Computed values

transition-state theory on rev-vdW-DF2//r2SCAN+rVV10 (no better than guessing on published processes) predicts that the initial uptake of HfCl4 after the inhibitor acetylacetone (enol) (100 Pa; a full layer wherever it stays) on amorphous Si3N4 bearing 4.3 NH2 and 4.3 NH nm⁻² compared with amorphous SiO2 bearing 4.1 OH nm⁻² (at 10 Pa precursor) (remark: this method missed its lab check on sticking probabilities; first steps on ideal surfaces, not a film's selectivity; one patch of a glass that a learned potential made; the slab has a lower form; this approach missed its lab check on selectivity; uptake on Si3N4 may be too high) has a log10 of the uptake rate ratio of Si3N4 to SiO2 at 150 °C of 0.1, a log10 of the uptake rate ratio of Si3N4 to SiO2 at 250 °C of 0.4 and a log10 of the uptake rate ratio of Si3N4 to SiO2 at 350 °C of 1.0.